r2SCAN + spin-orbit coupling gives iron disulphide (FeS2) (C2/m, #12) a valence spin splitting of 0.00 meV, a valence spin splitting coefficient α of 0.00 eV Å, a conduction spin splitting of 0.00 meV and a conduction spin splitting coefficient α of 0.00 eV Å.
r2SCAN + spin-orbit coupling gives rutile tin(IV) oxide a valence spin splitting of 0.00 meV, a valence spin splitting coefficient α of 0.00 eV Å, a conduction spin splitting of 0.00 meV and a conduction spin splitting coefficient α of 0.00 eV Å.